| crystal | space group | system | theory | result |
|---|---|---|---|---|
| Ag2Cr3BiO8 | R-3m, no. 166 | - | PBE+U | lattice constant a 6.167 angstrom; unit-cell edge length c 16.43 angstrom |
| Fe2CoNiB2 | Fmm2, no. 42 | +0.75% biaxial strain in the (001) plane | DFT (LDA) | lattice constant a 4.130 angstrom; unit-cell edge length b 6.895 angstrom; unit-cell edge length c 6.998 angstrom; crystallographic density Dx 8.365 g/cm3; average nearest-neighbor distance ⟨dNN⟩ 2.090 angstrom; minimum first-shell distance around Fe 2.111 angstrom |